Computed values

| formula | space group | method | result |
|---|---|---|---|
| orthorhombic ScCuLa2S5 | Pnma | r²SCAN | energy above hull 0.0 meV/atom; cohesive energy 5.49 eV/atom; density 4.74 g/cm³ |
| Cs2TlGaF6 | Fm-3m | r²SCAN | energy above hull 0.0 meV/atom; cohesive energy 4.00 eV/atom; density 5.65 g/cm³; formation energy with spin-orbit coupling -2.822 eV/atom |